a (112̄0)-oriented trigonal Cs₂NaMnH₆ surface (space group P3̄m1, #164) (thickness t = 6.2 Å) was studied in DFT (r2SCAN), where its ionisation energy equals 1.68 eV. Within DFT (r2SCAN), a neutral Zr vacancy (site 1 of 2) in Zr2TiGeO8 (space group Imm2) (36-atom cell) is found to have an average outward breathing displacement of the defect's nearest neighbours of 0.102 Å and a largest host-atom relaxation distance of 0.422 Å. Si(Ga) (site 1 of 2) in monoclinic Sr₃GaSb₃ (space group P2₁/c, #14) (substitution level 1/8) was studied in DFT (r2SCAN), where its substitution energy E_sub equals 1.44 eV. Within r²SCAN+D3(BJ), orthorhombic Nb₂MoVS₈ (space group Pmm2, #25) is found to have a DOS within ~0.4 eV of E_F of 0.353 states/eV per atom, a spin polarisation of the electronic states near the Fermi level of -17.90 % and a largest single-site spin moment (m_max) of 1.227 μ_B. Pb(In) (next to 2 As and 2 P) in triclinic In₂Ga₅P₆As (space group P1, #1) (substitution level 1/4) was studied in DFT (r2SCAN), where its cell parameter a equals 3.963 Å, its cell parameter along the b axis equals 8.966 Å, its c equals 9.791 Å, its ⟨d⟩ from the doped site to its 4 NNs equals 2.702 Å and its volume change per atom equals 1.581 %. Within hybrid DFT (HSE06), neutral Oᵢ in rhombohedral TiW (space group R3, #146) (tungsten-rich, 32 atoms/cell) (remark: doubtful: it includes the strain energy of another functional's geometry) is found to have an energy of formation of -2.76 eV. InSnSe3 (space group P-1) was studied in DFT (r2SCAN) (remark: doubtful: it includes the strain energy of another functional's geometry), where its formation energy from the elements equals -0.49 eV/atom. Within hybrid DFT (HSE06), tetragonal Ac₄Cu₄O₄SeS₃ (space group I4mm, #107) is found to have a cell parameter a of 5.813 Å, a c of 17.57 Å, a density ρ of 7.838 g/cm3, a mean nearest-neighbor separation of 2.441 Å and a mean interatomic distance between copper and its 6 nearest neighbouring atoms of 2.569 Å. Within DFT-PBEsol, neutral Hfᵢ in tetragonal ScHfCu (space group I4mm, #107) (27-atom supercell, elemental reference states) is found to have an energy of formation of 2.70 eV. Within DFT-PBEsol, tetragonal LaNi₄Zn₂ (space group I4/mmm, #139) is found to have a formation energy from the elements of -0.25 eV/atom. Within DFT (r2SCAN), a neutral Ba interstitial in Ba4CaAl5Sn (space group P-6m2) (33-atom cell, from the pure elements) is found to have an energy of formation of 2.30 eV. Within hybrid DFT (HSE06), Be(Fe) in tetragonal FeSi₂ (substitution level 1/8) is found to have a DOS within ~0.4 eV of E_F of 0.233 states/eV per atom. Within DFT-PBEsol, a (112̄0)-oriented rhombohedral Ga₄BP₅ surface (space group R3m, #160) (thickness t = 7.4 Å) is found to have an ionisation energy of 5.38 eV. monoclinic Sc₂Zr₂N₃ (space group C2/m, #12) was studied in DFT-PBEsol, where its V/N equals 13.2 Å^3/atom. Si substituting for As (site 1 of 3) in Pb2As3O6Br (space group P21/m) (1 in 12) was studied in DFT (r2SCAN) (remark: doubtful: differences from other cells or methods may come from unequal k-meshes, smearings or other settings), where its largest single-site spin moment (m_max) equals 0.144 μ_B. a (100)-oriented tetragonal YMnFeSi₂ surface (space group I4̄m2, #119) (thickness t = 3.8 Å) was studied in hybrid DFT (HSE06), where its net magnetic moment μ equals 1.20 μB/atom. The (11-20) surface of Ba2NH (space group P-3m1) (7.7 Å film) was studied in DFT-PBEsol, where its conduction band minimum below the vacuum level equals 1.05 eV. trigonal ZrMoSeTe₃ (space group P3m1, #156) was studied in HSE03, where its DOS within ~0.4 eV of E_F equals 0.246 states/eV per atom. rhombohedral SrPbScBiO₆ (space group R3, #146) was studied in DFT-PBEsol, where its effective mass of electrons equals 0.65 m_e. a (112̄0)-oriented hexagonal FrScSe₂ surface (space group P6₃/mmc, #194) (thickness t = 8.0 Å) was studied in N12-SX, where its theoretical E_g equals 2.78 eV. Within TM, neutral Va(Al) (2-fold site) in tetragonal FeAl₅ (space group I4/mcm, #140) (24 atoms/cell) is found to have a DOS within ~0.4 eV of E_F of 0.556 states/eV per atom, a spin polarisation of the electronic states near the Fermi level of -20.67 %, a net spin magnetisation per cell of 3.297 μ_B and a largest single-site spin moment (m_max) of 1.151 μ_B. Within DFT-PBEsol, neutral Va(Si) (site 4 of 7) in orthorhombic Sn₅Si₇ (space group Pmm2, #25) (tin-rich, 24 atoms/cell) is found to have an energy of formation of 2.17 eV. Within hybrid DFT (HSE06), the (001) surface of SrIrSi (space group P213) (9.7 Å film) is found to have a DOS within ~0.2 eV of E_F of 0.327 states/eV per atom. Within DFT-PBEsol, Ru(Fe) in rhombohedral Mg₂FeTaO₆ (space group R3, #146) (substitution level 1/4) (remark: not the ground state) is found to have a substitution energy E_sub of 1.58 eV.